Simulation summary

hybrid DFT (HSE06) gives RbCN5O2 (Cc) a computed E_g (direct) of 4.399 eV.
BEEF-vdW gives TiPd2Au4 (C2/m) a computed band gap of 0.0 eV.